DFT results

crystal & space group & system & theory & remark & result \\
\hline
HfTaSeTe3 & Pm & - & HSE06 & - & DOS within ~0.4 eV of E$_F$ 0.367 states/eV per atom \\
Cu$_3$NiCo$_4$ & R$\bar{3}$m & neutral missing cobalt atom (VCo) (next to 6 Co, 4 Cu and 2 Ni), 32-atom cell & PBEsol & - & DOS within ~0.4 eV of E$_F$ 1.103 states/eV per atom; spin polarization P close to the Fermi level -66.23 %; cell spin magnetic moment 26.17 μ_B; largest local spin magnetic moment μ$_{spin}$ 1.676 μ_B \\
full-Heusler Co$_2$MnGe & - & substitutional platinum impurity at the germanium site (PtGe), 1 in 8 & PBEsol & - & DOS within ~0.4 eV of E$_F$ 0.593 states/eV per atom; spin polarization P close to the Fermi level 39.45 %; cell spin magnetic moment 37 μ_B; largest local spin magnetic moment μ$_{spin}$ 2.955 μ_B \\
WNb$_5$CN$_5$ & Cm & neutral missing nitrogen atom (VN) (site 5 of 5), 36-atom cell & r²SCAN & - & DOS within ~0.4 eV of E$_F$ 0.255 states/eV per atom \\
NiHfP & P$\bar{6}$m2 & substitutional aluminum impurity at the nickel site (AlNi), 1 in 12 & PBEsol & - & DOS within ~0.4 eV of E$_F$ 0.449 states/eV per atom \\
InAuLaSr & F$\bar{4}$3m & neutral missing strontium atom (VSr), 32-atom cell & HISS & - & DOS within ~0.4 eV of E$_F$ 0.583 states/eV per atom \\
Rh3GeBi2 & Cmc21 & - & HISS & - & DOS within ~0.4 eV of E$_F$ 0.394 states/eV per atom \\
AgBrCl & - & neutral missing chlorine atom (VCl) in a sheet, 36-atom cell & PBEsol & - & DOS within ~0.4 eV of E$_F$ 0.733 states/eV per atom \\
MoZr$_2$B$_6$ & P6/mmm & - & optB88-vdW & - & DOS within ~0.4 eV of E$_F$ 0.372 states/eV per atom \\
Zn$_9$Ru$_2$La$_3$ & C2/m & neutral ruthenium-on-lanthanum antisite defect (RuLa) (17-fold site), 28-atom cell & HISS & - & DOS within ~0.4 eV of E$_F$ 0.417 states/eV per atom \\
Ga$_3$Al$_5$P$_4$As$_4$ & P1 & - & PBEsol & - & DOS within ~0.4 eV of E$_F$ 0.315 states/eV per atom; highest Γ-point phonon frequency of the simulation cell 347.3 cm-1; ΔH$_{mix}$ relative to Al$_2$PAs (C2/m) and Ga$_2$PAs (C2/m) 17.45 meV atom⁻¹ \\
CuLaMg & P$\bar{6}$2m & - & vdW-DF-cx & - & DOS within ~0.4 eV of E$_F$ 0.900 states/eV per atom \\
Lu5Rh3 & P63/mcm & neutral Rh-on-Lu antisite (8-fold site), 32-atom cell & HSE06 & - & DOS within ~0.4 eV of E$_F$ 0.460 states/eV per atom \\
MnCuGa & P63/mmc & Au substituting for Cu, 1 in 12 & BEEF-vdW & - & DOS within ~0.4 eV of E$_F$ 0.563 states/eV per atom; spin polarization P close to the Fermi level -32.73 %; cell spin magnetic moment 35.42 μ_B; largest local spin magnetic moment μ$_{spin}$ 3.027 μ_B \\
ZnIr$_7$ & Fm$\bar{3}$m & neutral iridium-on-zinc antisite defect (IrZn), 32-atom cell & SCAN+rVV10 & doubtful & DOS within ~0.4 eV of E$_F$ 0.800 states/eV per atom \\
AgInGa5 & P4/mmm & Mg substituting for Ag, 1 in 8 & PBEsol & - & DOS within ~0.4 eV of E$_F$ 0.381 states/eV per atom \\